## LaAgTi2O6 (space group R3)
r2SCANh results
optical dielectric constant: 5.80
lowest zone-center optical phonon frequency: 43 cm⁻¹
highest Γ-point phonon frequency including LO–TO splitting: 836 cm⁻¹

## Rb3Ge2Br7 (space group P2_1/c, no. 14), (100) surface plane
r2SCAN+rVV10 results
surface formation energy: 0.2 J/m²

## Tc2MoSi (space group P4/mmm, no. 123)
GGA-PBEsol results
elastic shear modulus: 97 GPa
Young's modulus: 262 GPa

## Ac2AsI2 (space group R-3m)
DFT-LDA results
K0: 26 GPa

## Al6Ga3Co2Sr (space group P6/mmm, no. 191), (20-21) surface plane, nonmagnetic calculation
r²SCAN results
surface formation energy: 1.2 J/m²

## BeP2 (space group P21/c)
r²SCAN results
ρ_calc: 2.42 g cm⁻³
energy relative to the most stable decomposition products: -213 meV atom⁻¹
E_coh: 3.92 eV/atom
lab value: BeP2 (phase not stated): density 2.49 g/cm³

## Bi2MgO (space group Pmna, no. 53)
r2SCAN, for the best-conducting or the mean polarisation results
remark: above a zero of ε1 at 0.18 eV that is too damped to count
ħω_p of the lowest plasmon (most conductive polarisation or polarisation average): 5.02 eV

## Tl2CuCdScTe4 (space group Cm)
r²SCAN results
V/N: 31 Å^3/atom

## Sn27O52 (space group P2/m, no. 10), gap: G0W0, wavelength: 589, thickness: 500
G0W0@r2SCAN results
computed Eg (G0W0, target gap for shifting the spectrum): 1.93 eV
computed G₀W₀ gap: 1.93 eV

## Ga2OF4 (space group P-3c1)
r²SCAN results
ρ_calc: 4.90 g cm⁻³
energy relative to the most stable decomposition products: 53 meV atom⁻¹
E_coh: 4.37 eV/atom

## Mn2MgLiGeAs (space group P4mm, no. 99)
r²SCAN results
r2SCAN full-QHA average linear CTE at 300 K: 20.4 ppm/K
r²SCAN fraction of the positive part of CTE(300 K) compensated by modes with γi < 0: 0.00 %

## Ga4CoN5 (space group P3m1, no. 156)
GGA-PBEsol results
ΔEf: -0.4 eV/atom